{"compound": "hydroxyl-covered m-HfO₂(1̄11) with terminal OH at 2.3/nm², bridging OH at 2.3/nm² and H₂O at 2.3/nm²", "system": "surface Hf atom (bonded to 6 O, and to N of the adsorbate; 1.9 Å below the adsorbate-free surface's top heavy atom) beside the adsorbed product of the step O-H* + Zr(NMe2)4 → O-Zr(NMe2)3* + HNMe2, surface coverage 0.76 nm⁻²", "method": "r2SCAN ΔSCF on r2SCAN+rVV10 geometries", "remark": "its lab check passed, but had no case like this; its calibration, in a metal, may not carry over; the product may have lower forms; less sure for a transition metal in a compound", "Hf 4f7/2 binding energy (referenced to the vacuum level of the adsorbate-free surface, calibrated to one measured line) [eV]": 21.12}